Calculated properties

B2 Co2 Zn1 (space group No. 65) | r2SCAN meta-GGA | K0 170 GPa
Ge1 Os1 Se1 (space group No. 31) | r2SCAN meta-GGA | K0 153 GPa
B2 C1 Pa1 (space group No. 166) | r2SCAN meta-GGA | K0 213 GPa
Ge (space group No. 178) | r2SCAN+rVV10 | K0 67 GPa; vs experimental value: Ge (diamond, Fd-3m): bulk modulus 75 GPa (300 K)